Computed values

Compound, Case, Theory, Remark, net growth per cycle of silicon at a deposition temperature of 400 °C [atoms/nm²], net growth per cycle of titanium at a deposition temperature of 400 °C [atoms/nm²]
TiI4/SiCl4/H2 thermal ALD of TiSi2 on Si/Ti-terminated C54-TiSi2(131) (a < b < c axes), "doses: 10 Pa for 2 s then 100 Pa for 10 s then 100 Pa for 10 s, with 5 s purges", a mean-field microkinetic model on optB88-vdW//rev-vdW-DF2 (worse than guessing on published processes), "this model missed its lab check; some by-products' volatility is assumed; no growth of TiSi2; that may be false, as this functional puts deposition too far uphill", -0.11, -0.057